First-principles data

Calculations on ScGeSe3 (Cmc21) ((010)-plane biaxial strain: -0.5%) with OFR2 yield a N(E) within ~0.2 eV of EF of 0.255 states/eV per atom. With r²SCAN, we obtain for TiPtSi (P63mc) (on the lattice of TiCoSi) a N(E) within ~0.2 eV of EF of 0.315 states/eV per atom, a ħω_p (directional average) of 2.892 eV, an intraband plasma energy for polarisation parallel to the basal plane of 3.083 eV, a ħω_p,c of 2.466 eV, a directionally averaged resistivity–mean free path product of 23.21 10⁻¹⁶ Ω m² and a ρλ figure of merit for basal-plane transport of 24.17 10⁻¹⁶ Ω m². With mBEEF, we obtain for LuAl2Si2 (P-3m1) (-0.8% biaxial strain in the (0001) plane) a N(E) within ~0.2 eV of EF of 0.282 states/eV per atom, a strain energy of 0.889 meV/atom and a mean in-plane stress (negative in compression) of -0.677 GPa. Calculations on GaAuNi2 (P4/mmm) with HSE12s yield a N(E) within ~0.2 eV of EF of 0.188 states/eV per atom, a mean Fermi velocity ⟨vF⟩ of 4.843 10⁵ m/s, a Voigt–Reuss–Hill shear modulus of 74.81 GPa, a Young's modulus E in the Hill approximation of 196.5 GPa, a second-order elastic constant C11 of 258.5 GPa and a second-order elastic constant C12 of 118.0 GPa. Calculations on trigonal BaSi2 ((11-20)-plane biaxial strain: -2.25%) with r2SCAN+SOC yield a N(E) within ~0.2 eV of EF of 0.318 states/eV per atom, a mean Fermi velocity ⟨vF⟩ of 5.712 10⁵ m/s, a strain energy of 9.380 meV/atom and a mean in-plane stress (negative in compression) of -2.690 GPa. Calculations on RhSrP (P-6m2) with HSE06 yield a N(E) within ~0.2 eV of EF of 0.696 states/eV per atom, a Voigt–Reuss–Hill shear modulus of 39.46 GPa, a Young's modulus E in the Hill approximation of 103.6 GPa, a second-order elastic constant C11 of 185.3 GPa, a second-order elastic constant C12 of 99.98 GPa and a second-order elastic constant C13 of 47.89 GPa. Calculations on AlB2-type Zn2Sc with LDA yield a N(E) within ~0.2 eV of EF of 0.708 states/eV per atom and a mean Fermi velocity ⟨vF⟩ of 4.605 10⁵ m/s. With r2SCAN+rVV10, we obtain for RuNbSi (P-6m2) (+3% equibiaxial strain in (10-10), other strain components zero) a N(E) within ~0.2 eV of EF of 0.540 states/eV per atom, a mean Fermi velocity ⟨vF⟩ of 5.215 10⁵ m/s, a strain energy of 40.24 meV/atom and a mean in-plane stress (negative in compression) of 13.57 GPa. Calculations on PtPdF6 (R-3) (uniaxial [0001] strain of -0.5%) with OFR2 yield a N(E) within ~0.2 eV of EF of 1.078 states/eV per atom. Calculations on Ga4Ti2Lu (I4/mmm) (uniaxial [001] strain of +1.2%) with HSE06 yield a N(E) within ~0.2 eV of EF of 0.495 states/eV per atom. With AM05, we obtain for Au3NbTa (Cmcm) a N(E) within ~0.2 eV of EF of 0.675 states/eV per atom. Calculations on RuMnW2 (Fm-3m) with rMS-RPBEl yield a N(E) within ~0.2 eV of EF of 1.037 states/eV per atom, a degree of spin polarisation around EF of 21.88 % and a largest local magnetic moment (spin contribution) of 2.026 μ_B. With r²SCAN, we obtain for VSi (P213) a N(E) within ~0.2 eV of EF of 0.447 states/eV per atom, a Voigt–Reuss–Hill shear modulus of 85.63 GPa, a Young's modulus E in the Hill approximation of 223.3 GPa, a second-order elastic constant C11 of 317.7 GPa, a second-order elastic constant C12 of 126.1 GPa and a second-order elastic constant C44 of 79.45 GPa. With r²SCAN, we obtain for Al2InP3 (Immm) (same cell size and shape as GaAl2P3) a N(E) within ~0.2 eV of EF of 0.356 states/eV per atom. Calculations on SnTaCu (P63/mmc) with HISS yield a N(E) within ~0.2 eV of EF of 0.587 states/eV per atom. Calculations on NiPdAs (P-62m) with r²SCAN yield a N(E) within ~0.2 eV of EF of 0.612 states/eV per atom.